Mg$_4$LaCePtCu (space group No. 38); DFT-PBEsol; average bond length from Ce to its 13 closest atoms 3.295 angstrom